1. Rb5Te3 (I4/m): HSE calculated Eg 1.03 eV
2. antifluorite Rb2Se: HSE calculated Eg 2.72 eV
3. LiCrVS3 (Fddd): r²SCAN calculated Eg 0.84 eV
4. CsAuBiAs (Cmc21): r2SCAN+rVV10 calculated Eg 0.00 eV